First-principles data

We ran r2SCAN on an atomically thin sheet of ordered GaTe0.5Se0.5 (remark: doubtful) and found that its electron affinity is 3.61 eV.
When an atomically thin sheet of scandium(III) selenide (bilayer, 180° twist, Se above subsurface Se) is calculated with HSE06+D3, the electron affinity is 4.64 eV.
We ran HSE06 on a sheet of CaTlSCl (two layers, parallel, Tl over S) (remark: doubtful) and found that its electron affinity is 6.09 eV.
We ran r²SCAN+D3(BJ) on a sheet of BSe (two layers, parallel, Se over B) and found that its electron affinity is 2.99 eV.
When an atomically thin sheet of cadmium bromide (parallel-stacked bilayer with Br directly above non-interfacial Br) is calculated with rev-vdW-DF2, the electron affinity is 4.44 eV.
We ran HISS on an atomically thin sheet of ordered Ga0.5Al0.5Se0.5S0.5 (bilayer, parallel stacking, Se over S) (remark: doubtful) and found that its electron affinity is 3.21 eV.
When an atomically thin sheet of NbS2H (bilayer, one layer rotated by 180°, S directly above Nb) is calculated with TASK, the electron affinity is 4.15 eV.
We ran r²SCAN+D3(BJ) on an atomically thin sheet of Po2Bi2S (bilayer, one layer rotated by 180°, Po directly above Po) and found that its electron affinity is 4.26 eV.
When an atomically thin sheet of lutetium oxybromide (bilayer, parallel stacking, Br over O) is calculated with r²SCAN+D4, the electron affinity is 3.21 eV.
When an atomically thin sheet of GaTeSiAs (bilayer, one layer rotated by 180°, Te directly above As) is calculated with HSE06+D3 (remark: doubtful), the electron affinity is 4.37 eV.
We ran SCAN+rVV10 on an atomically thin sheet of PbAt2 (bilayer, 180° twist, At above subsurface At) and found that its electron affinity is 3.93 eV.
We ran r²SCAN+D3(BJ) on an atomically thin sheet of Sb2S2Te (bilayer, parallel stacking, S over Te) and found that its electron affinity is 4.85 eV.
We ran HSE12s on an atomically thin sheet of silicon disulfide (bilayer, one layer rotated by 180°, S directly above S) and found that its electron affinity is 4.87 eV.
We ran r²SCAN+D3(BJ) on an atomically thin sheet of germanium phosphide and found that its electron affinity is 4.41 eV.
We ran HSE06+D3 on an atomically thin sheet of MgCaSbI (bilayer, parallel stacking, I over Ca) and found that its electron affinity is 3.50 eV.
When an atomically thin sheet of nickel dioxide (bilayer, one layer rotated by 180°, O directly above Ni) is calculated with r²SCAN+D3(BJ), the electron affinity is 7.02 eV.
We ran HSE06@PBE on an atomically thin sheet of WSTe (bilayer, one layer rotated by 180°, S directly above W) (remark: doubtful) and found that its electron affinity is 2.73 eV.
When a sheet of SnAt2 (two layers, parallel, At over Sn) is calculated with r²SCAN+rVV10, the electron affinity is 3.83 eV.
When an atomically thin sheet of chromium sulfide chloride (bilayer, one layer rotated by 180°, Cl directly above Cr) is calculated with rVV10 (remark: doubtful), the electron affinity is 5.49 eV.
When an atomically thin sheet of HgSnSe2 is calculated with HISS (remark: doubtful), the electron affinity is 4.30 eV.
We ran TASK on an atomically thin sheet of VSe2H (bilayer, one layer rotated by 180°, Se directly above Se) and found that its electron affinity is 4.12 eV.
When a sheet of SnGeTe2 is calculated with HSE06 (remark: doubtful), the electron affinity is 4.33 eV.
When an atomically thin sheet of silicon phosphide (bilayer, parallel stacking, P over Si) is calculated with vdW-DF3-opt2, the electron affinity is 4.74 eV.
When an atomically thin sheet of Ga2Mg2S5 is calculated with MS0, the electron affinity is 3.67 eV.
When a sheet of GaSe (two layers, turned 180°, Se over Se) is calculated with rev-vdW-DF2, the electron affinity is 4.40 eV.
When an atomically thin sheet of Bi2Pb2S5 (bilayer, one layer rotated by 180°, S directly above S) is calculated with TASK, the electron affinity is 4.58 eV.
We ran HISS on an atomically thin sheet of ZnPbSeTe (2L, θ = 180°, Se-over-hollow registry) (remark: doubtful) and found that its electron affinity is 4.36 eV.
When an atomically thin sheet of Po3Bi2 (parallel bilayer, Po-on-Po stacking) is calculated with r²SCAN+D3(BJ), the electron affinity is 4.37 eV.
When an atomically thin sheet of ordered In0.5Ga0.5Se (parallel bilayer, Se-on-Se stacking) is calculated with HSE06+D3(BJ) (remark: doubtful), the electron affinity is 3.90 eV.
We ran r²SCAN+D3(BJ) on a sheet of Ca2In2S5 and found that its electron affinity is 4.50 eV.
We ran LDA on an atomically thin sheet of Te2As2S (parallel bilayer, Te-on-Te stacking) and found that its electron affinity is 4.33 eV.
We ran rev-vdW-DF2 on an atomically thin sheet of LaFI2 (bilayer, one layer rotated by 180°, I directly above F) and found that its electron affinity is 3.99 eV.